First-principles data

Within Boltzmann equation in r²SCAN, K3AuS2 (potassium gold sulfide) (R-3c) is found to have a relative coherence contribution to the lattice thermal conductivity at 300 K (BTE, r2SCAN) of 8.51 %, a lattice thermal conductivity anisotropy ratio κ_max/κ_min at 300 K (BTE, r2SCAN) of 1.36, a minimum over directions of the lattice thermal conductivity κl at 300 K from r2SCAN Boltzmann transport of 1.44 W/m·K, a mean relative spectral width of the phonon modes at 300 K from Boltzmann transport theory at the r²SCAN level of 3.17 % and an isotropic average of the lattice thermal conductivity at 300 K at the r2SCAN level of 1.6 W/m·K. Within r²SCAN+rVV10, CuSbS (Pnma) is found to have a V/N of 22.1 A^3/atom. SrReN3 (Pbcm) was studied in G0W0@r²SCAN (with r²SCAN's spin-orbit coupling added), where its calculated Eg^dir (G0W0+SOC) equals 2.50 eV and its calculated direct QP gap minus fundamental QP gap (G_0W_0, SOC included) equals 0.00 eV. Within HSE06, Na6CaBr8 (sodium calcium bromide) (Fm-3m) is found to have a calculated energy band gap of 5.46 eV. Within r²SCAN+rVV10, CaZrAs2 (R-3m) is found to have a V/N of 22.8 A^3/atom. MnFeSi2 (Fm-3m) was studied in r2SCAN, where its shear modulus equals 135 GPa and its Young's modulus E equals 345 GPa. BiSbS3 (Pnma) was studied in r²SCAN+rVV10, where its magnetic moment per atom equals 0.00 Bohr magnetons per atom. Within r²SCAN, with independent particles, SnTe2 (tin telluride) (R-3m) is found to have a film k at 365 nm of 2.76 and a film n at 365 nm of 3.29. Within r²SCAN, for the best-conducting or the mean polarisation, Sr2MgReO6 (strontium magnesium rhenium oxide) (C2/m) is found to have a first plasmon energy Ep (best-conducting or mean polarisation) of 1.02 eV. CaCo2O4 (calcium cobalt oxide) (Pnma) was studied in r²SCAN+U, where its bulk modulus B0 equals 216 GPa. Within r²SCAN+U+rVV10, Mn2V3O8 (manganese vanadium oxide) (Pca21) is found to have a calculated energy band gap of 0.65 eV. Within PBEsol, Pd5ZnP (palladium zinc phosphide) (P4/mmm) is found to have a phonon contribution to the resistivity at T = 300 K along the best-conducting axis of 11.54 μΩ cm, a ρ_max/ρ_min over crystal directions of 1.26, a phonon contribution to the electrical resistivity at 77 K (Ziman formula) of 2.39 μΩ cm, a phonon-limited temperature coefficient of resistivity α (300 K) of 0.358 % per K, a τ_Drude(300 K) of 17.6 fs and a plasma frequency (PBEsol) of 4.56 eV. pyrochlore Y2Ge2O7 (Fd-3m) was studied in HSE06, where its κph(300 K) along a from HSE06 Boltzmann transport calculations equals 6.39 W/m·K, its HSE06 phonon thermal conductivity in the b direction at 300 K from Boltzmann transport theory equals 6.39 W/m·K, its κL along c at 300 K (HSE06, phonon BTE) equals 6.39 W/m·K, its phonon mean free path at 50% cumulative lattice thermal conductivity at 300 K (BTE, HSE06) equals 39.2 nm, its mean lattice contribution to the thermal conductivity at 300 K with all elements monoisotopic (Boltzmann equation, HSE06) equals 6.43 W/m·K and its proportion of heat-carrying phonon scattering due to 4-phonon interactions at 300 K (Peierls-Boltzmann equation, HSE06 hybrid functional) equals 11.9 %. Within r²SCAN+rVV10, Ag2CuAsO4 (P1) is found to have a magnetic moment per atom of 0.00 Bohr magnetons per atom. the Os-Al compound Os2Al3 (I4/mmm) was studied in the bands' velocities (r²SCAN, with PBEsol's spin-orbit correction), where its r2SCAN plasma energy including any spin-orbit correction equals 3.80 eV. Within r²SCAN with the gap of HSE06, with independent particles, Ca3GeN3 (R-3) is found to have a largest principal refractive index in the long-wavelength limit of 2.50 and a Wemple–DiDomenico oscillator energy of 3.5 eV. Within r2SCAN, the (010) surface of wolframite-type ScNbO4 (P2/c) is found to have an ionization potential of 7.34 eV. Within r2SCAN, FeAlSi (iron aluminum silicide) (P4mm) is found to have a V/N of 13.6 A^3/atom. Pd5AlI2 (palladium aluminum iodide) (I4/mmm) was studied in r²SCAN+rVV10, where its bulk modulus B0 equals 40 GPa. Within r²SCAN with the coupling to phonons, Hf5BN4 (I4/m) is found to have an electronic heat capacity coefficient γel (r2SCAN functional) of 8.14 mJ/(mol K²). Within PBEsol, ordered ZnTe0.5Se0.5 (R3m) (temperature: 300) is found to have a PBEsol phonon thermal conductivity in the c direction at 300 K from the Boltzmann transport equation of 10.47 W/m·K. CuZn2GaS4 (copper zinc gallium sulfide) (I-42m) (temperature: 300) was studied in Boltzmann equation in PET-MAD, on a structure that the potential relaxed and DFT didn't, where its relative coherence contribution to the lattice thermal conductivity at 300 K (BTE, machine-learned potential) equals 1.51 %, its relative weight of the four-phonon channel in the scattering of phonons that carry heat, from MLIP-based Boltzmann transport at 300 K equals 16.4 %, its phonon MFP at 50% of cumulative κL at 300 K from the Boltzmann transport equation with an MLIP equals 236.1 nm, its MLIP lattice thermal conductivity in the a direction at 300 K from the phonon BTE equals 12.06 W/m·K, its b-axis lattice thermal conductivity at 300 K (machine-learned interatomic potential, phonon BTE) equals 12.06 W/m·K and its κL,c(300 K) from MLIP + phonon BTE equals 11.56 W/m·K. Within r²SCAN+rVV10, BaPo (Fm-3m) is found to have a ΔHf of -1.86 eV atom⁻¹. Within r2SCAN, La2Fe2S5 (lanthanum iron sulfide) (Cmc21) is found to have a lowest Γ-point optical vibrational wavenumber of 56 cm-1.